## Pb3Be3S2Se4 (space group Cm), uniaxial strain ∥ [010]: +1.5%
HSE results
calculated lowest direct bandgap: 1.965 eV
optical transition energy (median): 5.216 eV

## MgPb3Sn2S6 (magnesium lead tin sulfide) (space group P3m1), (0001) biaxial strain, ε = -1.5%
LAK results
remark: doubtful: the gap is so narrow that the bands may be crossed or inverted
calculated energy gap: 0.12 eV